DFT results

crystal, case, functional, remark, result
"one Ti atom on free-standing pristine monolayer 1H-WSe2, at 4% biaxial tension", at the transition state for passing through, r²SCAN+rVV10, -, out-of-plane distance from the center plane of the sheet 2.13 angstrom; q_Bader(Ti) 1.29 e; Hirshfeld spin moment of Ti 0.43 μB; total spin moment of the cell 0.0 μB; r_min(Ti–Se) 2.38 angstrom; r_min(Ti–W) 2.44 angstrom
single Zr atom on freestanding 1H-MoSe2 monolayer with two adjacent Se column vacancies (four Se atoms missing), TS for passing through the sheet, r²SCAN+rVV10, -, out-of-plane distance from the center plane of the sheet 0.80 angstrom; q_Bader(Zr) 1.44 e; Hirshfeld spin moment of Zr 0.20 μB; total spin moment of the cell 0.0 μB; r_min(Zr–Mo) 2.45 angstrom; r_min(Zr–Se) 2.72 angstrom
one Cl atom on free-standing graphene with a divacancy, where it lands, r²SCAN+rVV10, -, vertical distance from the central plane of the sheet 2.08 angstrom; q_Bader(Cl) -0.26 e; on-site magnetic moment of Cl within the PAW radius 0.00 μB; minimum guest-to-sheet chlorine–carbon distance r_min 1.88 angstrom; greatest distance by which a membrane atom is displaced 0.39 angstrom
one Br atom on freestanding graphene with an SW defect, at its landing site, r²SCAN+rVV10, -, vertical distance from the central plane of the sheet 2.69 angstrom; q_Bader(Br) -0.33 e; on-site magnetic moment of Br within the PAW radius 0.00 μB; minimum guest-to-sheet bromine–carbon distance r_min 2.24 angstrom; greatest distance by which a membrane atom is displaced 0.53 angstrom; M_tot (spin) 0.00 μB
one In atom adsorbed on 4% biaxially tensile-strained free-standing pristine monolayer 1H-MoS2, at its adsorption site, r²SCAN+rVV10, this method missed its lab check, out-of-plane distance from the center plane of the sheet 3.65 angstrom
single Cd atom on freestanding 1H-WSe2 monolayer with two adjacent Se column vacancies (four Se atoms missing), TS for passing through the sheet, r²SCAN+rVV10, -, out-of-plane distance from the center plane of the sheet 3.77 angstrom; q_Bader(Cd) 0.06 e; Hirshfeld spin moment of Cd 0.00 μB; total spin moment of the cell 0.0 μB; r_min(Cd–Se) 3.60 angstrom; r_min(Cd–W) 4.05 angstrom
one C atom on free-standing graphene with a divacancy whose 4 rim atoms are replaced by N and O in turn, at its landing site, r²SCAN+rVV10, -, vertical distance from the central plane of the sheet 1.43 angstrom; q_Bader(C) 0.53 e; on-site magnetic moment of C within the PAW radius 0.50 μB; minimum guest-to-sheet carbon–nitrogen distance r_min 1.31 angstrom; greatest distance by which a membrane atom is displaced 0.64 angstrom; M_tot (spin) 2 μB
one Ca atom on free-standing 1H-MoS2 single layer with one column of S (upper and lower) substituted by O, at its adsorption site, r²SCAN+rVV10, this method missed its lab check, out-of-plane distance from the center plane of the sheet 2.97 angstrom